Calculated properties

At the HSE level, Zn substituting for Al in Ta3Ru4Al (No. 123) (1 in 4) shows a substitution energy of 1.22 eV.
At the mBEEF level, Pb substituting for In (site 1 of 5) in In5GaP4Sb2 (Pm) (1 in 10) (remark: doubtful: it includes the strain energy of another functional's geometry) shows a substitution energy of 1.37 eV.
According to HSE, Al substituting for B in Mg2B (No. 164) (1 in 18) has a substitution energy of 2.56 eV.
According to HSE, Hg substituting for Cd in stannite copper cadmium tin sulfide (1 in 4) (remark: doubtful: it includes the strain energy of another functional's geometry) has a substitution energy of 1.05 eV.